* Ca₃FeN₃ (calcium iron nitride) [P6₃/m], biaxial ε_∥ = -0.5%, (0001) plane: AM05 magnetic moment 0.00 μB/atom
* fluorite-type Al₂Cu [Fm-3m], biaxial ε_∥ = -3%, (001) plane: DFT-PBEsol N(E) within ~0.2 eV of E_F 0.276 states/eV per atom, mean Fermi velocity ⟨v_F⟩ 11.02 10⁵ m/s, E_strained − E_unstrained 17.74 meV/atom
* β-Si3N4 [P63/m], +1.5% uniaxial strain along [0001]: PBE+D3 hole conductivity effective mass (directional harmonic mean) 0.967 mₑ
* W2MoO9 [Cmmm], +2% biaxial strain in the (010) plane, other dimensions held: DFT-PBE (remark: doubtful: the gap is so narrow that the bands may be inverted) hole conductivity effective mass (directional harmonic mean) 2.008 mₑ
* AlSe, sheet, on the lattice of GaSe: DFT-r2SCAN hole conductivity effective mass (directional harmonic mean) 2.683 mₑ
* intermetallic Fe₇Co₅Ni₂ [P2/m]: DFT-PBEsol formation energy 0.01 eV atom⁻¹
* titanium orthosilicate [F222]: DFT-PBE V/N 17.0 Å^3/atom
* hafnium oxide [P4₂/nmc]: DFT-PBEsol (remark: doubtful) hole conductivity effective mass (directional harmonic mean) 1.253 mₑ